Compound, Symmetry, System, Functional, Remark, VBM depth below vacuum [eV]
Zn₂Mg₅O₇, C2/m, "(100)-oriented surface, 9.4 Å thick layer", HSE06@PBE, -, 6.07
SnZr₂SiO₈, I4̄m2, "(100)-oriented surface, 6.8 Å thick layer", HSE06@PBE, -, 8.49
3R-MoSSe, -, "2D sheet, thickness of 3 layers", HSE06@PBE, doubtful, 4.08
In₆SbAs₂P₃, P31m, "(101̄0)-oriented surface, 19.5 Å thick layer", HSE, -, 5.15
β-Ga₂O₃, -, "(100)-oriented surface, 11.9 Å thick layer", GGA-PBE, -, 7.02
SnHfO₄, Cmmm, "(100)-oriented surface, 6.7 Å thick layer", r²SCAN, -, 8.00
Ga₅InSe₄S₂, Cm, "2D sheet, layer count 1", r2SCAN+D3(BJ), doubtful, 6.23
HfOS, P2₁3, "(001)-oriented surface, 11.3 Å thick layer", GGA-PBEsol, -, 5.06
rock-salt SrTe, Fm3̄m, "(110)-oriented surface, 9.4 Å thick layer", vdW-DF, -, 4.00
ordered Sn₀.₅Ge₀.₅Se₂, -, 2D sheet, RPBE, -, 5.78
ordered Hf₀.₆Zr₀.₄S₂, C2/m, "2D sheet, thickness of 2 layers", r2SCAN+D3(BJ), -, 6.71
orthorhombic HfSrO₃, Pnma, "(001)-oriented surface, 11.5 Å thick layer", GGA-PBE, -, 5.73
CdPbTe₂, R3m, "2D sheet, thickness of 3 layers", HSE06@PBE, "doubtful: the k-mesh, or the interpolation on it, may be too coarse", 5.60
zinc-blende Si₀.₅Ge₀.₅, -, "(110)-oriented surface, H-passivated thin film, t = 17.7 Å", HSE06@PBE, -, 4.76
SnSi₂, I4̄m2, "(100)-oriented surface, H-passivated thin film, t = 6.1 Å", DFT-LDA, -, 4.71
ZnPtO₂, P4/nmm, "2D sheet, layer count 1", LAK, -, 5.86